Calculated properties

a (211)-oriented Ti₂Pd₂InBi surface in I4̄2d, #122 (outermost layer TiIn, subsurface Pd and TiIn, from the bulk band edges) was studied in r²SCAN, where its electron affinity equals 3.88 eV.
a (101)-oriented RbPrTe₄ surface in P4/nbm, #125 (outermost layer Te, subsurface Te, from the bulk band edges) was studied in r²SCAN+rVV10 (remark: 4f levels left out), where its electron affinity equals 3.74 eV.
Within r²SCAN+rVV10, a (001)-oriented ordered Mg₀.₄Hg₀.₂Zn₀.₄Se surface in I4̄m2, #119 (outermost layer a half layer of Hg, subsurface Se, from the bulk band edges) is found to have an electron affinity of 4.19 eV.
a (010)-oriented double perovskite Sr₂SmSbO₆ surface (outermost layer O, subsurface O and SrO, from the bulk band edges) was studied in r²SCAN (remark: 4f levels left out), where its electron affinity equals 1.76 eV.
Within HSE06, a (001)-oriented MgZrN₂ surface in I4₁/amd, #141 (outermost layer N, subsurface MgZr, from the bulk band edges) is found to have an electron affinity of 3.17 eV.
The (100) surface of In2IrO6 in P42/mnm (ending in O over 2 O, from the bulk band edges) was studied in HSE06, where its electron affinity equals 7.45 eV.
Within r²SCAN+U, the (0001) surface of BaNi3V2O8(OH)2 in R-3m (ending in half a plane of BaO2 over H, from the bulk band edges) is found to have an electron affinity of 2.50 eV.
Within r²SCAN, the (021) face of TiO(SO₄) in C2/c, #15 (outermost layer a half layer of O, subsurface S, 2 O (out of O₂S), a half layer of O, O, Ti (out of TiO) and TiO₂, from the bulk band edges) is found to have an electron affinity of 6.14 eV.